Computed values

Ba2Fe6O11 in #58 by r²SCAN+U => n(Ba 5p) per atom summed over filled states 5.9, VBM-referenced center of mass of the occupied Ba 5p partial DOS -11.40 eV, n(Fe 3d) per atom summed over filled states 5.7, VBM-referenced center of mass of the occupied Fe 3d partial DOS -5.45 eV, n(O 2p) per atom summed over filled states 5.2, VBM-referenced center of mass of the occupied O 2p partial DOS -2.86 eV
TlOsHCl6 in #8 by r²SCAN+rVV10 => n(Tl 6s) per atom summed over filled states 2.0, VBM-referenced center of mass of the occupied Tl 6s partial DOS -4.02 eV, n(Tl 6p) per atom summed over filled states 0.7, n(Os 5d) per atom summed over filled states 6.1, VBM-referenced center of mass of the occupied Os 5d partial DOS -3.47 eV, n(H 1s) per atom summed over filled states 0.5
Y3ZrP4 in #65 by r2SCAN meta-GGA => n(Y 4d) per atom summed over filled states 2.0, n(Zr 4d) per atom summed over filled states 2.8, n(P 3p) per atom summed over filled states 3.9, barycentre of the filled part of the P 3p band referenced to the Fermi energy -3.12 eV
Sr2PdPt3Bi4 in #115 by r²SCAN+rVV10 => n(Pd 4d) per atom summed over filled states 9.5, barycentre of the filled part of the Pd 4d band referenced to the Fermi energy -2.88 eV, n(Pt 5d) per atom summed over filled states 9.2, barycentre of the filled part of the Pt 5d band referenced to the Fermi energy -3.22 eV, n(Bi 6s) per atom summed over filled states 1.8, barycentre of the filled part of the Bi 6s band referenced to the Fermi energy -11.31 eV
ZrNbN2 in Pbcm by r2SCAN meta-GGA => n(Zr 4d) per atom summed over filled states 2.5, barycentre of the filled part of the Zr 4d band referenced to the Fermi energy -4.02 eV, n(Nb 4d) per atom summed over filled states 3.5, barycentre of the filled part of the Nb 4d band referenced to the Fermi energy -3.79 eV, n(N 2p) per atom summed over filled states 4.1, barycentre of the filled part of the N 2p band referenced to the Fermi energy -5.23 eV
K3Mo4O13F·3H2O in #2 by r2SCAN meta-GGA => n(H 1s) per atom summed over filled states 0.3, VBM-referenced center of mass of the occupied H 1s partial DOS -6.01 eV, n(F 2p) per atom summed over filled states 5.6, VBM-referenced center of mass of the occupied F 2p partial DOS -2.96 eV
Ba2PdAu3Zn4 in #115 by r2SCAN meta-GGA => n(Zn 3d) per atom summed over filled states 10, barycentre of the filled part of the Zn 3d band referenced to the Fermi energy -7.49 eV
Sr2La2CuTi3O12 in P4/mmm by r²SCAN+U => n(La 5d) per atom summed over filled states 1.1, VBM-referenced center of mass of the occupied La 5d partial DOS -4.68 eV, n(La 4f) per atom summed over filled states 0.2, VBM-referenced center of mass of the occupied La 4f partial DOS -3.64 eV, n(Cu 3d) per atom summed over filled states 9.2, VBM-referenced center of mass of the occupied Cu 3d partial DOS -3.66 eV
BaIrZnAl2 in #123 by r2SCAN meta-GGA => n(Al 3p) per atom summed over filled states 2.4, barycentre of the filled part of the Al 3p band referenced to the Fermi energy -3.11 eV
Pd2AlSn in #123 by r2SCAN meta-GGA => n(Sn 5p) per atom summed over filled states 2.6, barycentre of the filled part of the Sn 5p band referenced to the Fermi energy -4.11 eV
Ti3Nb2Ga in P-3m1 by r2SCAN meta-GGA => n(Ti 3d) per atom summed over filled states 2.8, barycentre of the filled part of the Ti 3d band referenced to the Fermi energy -1.24 eV, n(Nb 4d) per atom summed over filled states 4.5, barycentre of the filled part of the Nb 4d band referenced to the Fermi energy -1.42 eV, n(Ga 4s) per atom summed over filled states 1.2, barycentre of the filled part of the Ga 4s band referenced to the Fermi energy -6.80 eV
C14H14Cl2Sn in #15 by r²SCAN+rVV10 => n(Cl 3p) per atom summed over filled states 5.5, VBM-referenced center of mass of the occupied Cl 3p partial DOS -2.76 eV